First-principles data

With r²SCAN, we obtain for YCuAl in P-62m an average second-order on-site IFC of Y atoms of 105 N/m, an average second-order on-site IFC of Cu atoms of 78 N/m and an average second-order on-site IFC of Al atoms of 93 N/m. With r2SCAN+SOC, we obtain for conduction electrons in BaInAsO in Pmc21 (remark: The undoped crystal's own electrons and holes change the coefficient by 10 μV/K or more up to 10¹⁸ per cm³ at 900 K, and the second set's often at heavier doping and lower temperature too. Those values hang on the gap, and on giving electrons and holes the same relaxation time. r2SCAN usually makes a gap too narrow. HSE06 gives these bands a gap of 1.08 eV) a highest power factor normalised by the relaxation time at 900 K with a Seebeck coefficient of magnitude no less than 100 microvolts per K of 17 ×10¹⁰ W/(m K² s).